1. a-InGaZnO4 (low density, 4.75 g/cc), Ga atom (neighbours O at 1.80, 1.89 and 1.99 Å; H at 1.59 Å; nearest metal Zn at 3.20 Å; 1.59 Å from the defect) at an O vacancy holding one H (charge -1; as H on metal; the missing O was bonded to 2 In, 1 Ga and 1 Zn; nearest metals Ga at 1.7 Å, Zn at 2.6 Å, In at 2.6 Å, In at 3.0 Å and Zn at 3.4 Å): LAK on r²SCAN geometries (remark: such values missed their lab check; a learned potential made the glass; it may ionize in a larger cell; metals trap two of the electrons, and in HSE06 such forms are almost never as stable as charge +1; includes a lasting rearrangement of the glass) quadrupole coupling C_Q of ⁷¹Ga 23.0 MHz, field-gradient asymmetry η 0.67